DFT results

r2SCAN+rVV10 run on Sb5Se5S2 in #12 finished: electrons per atom (filled shells, Sb 5s) = 1.9, band centre from the Fermi level (filled shells, Sb 5s) = -9.23 eV, electrons per atom (filled shells, Sb 5p) = 2.5, electrons per atom (filled shells, Se 4p) = 4.5, band centre from the Fermi level (filled shells, Se 4p) = -3.55 eV, electrons per atom (filled shells, S 3p) = 4.5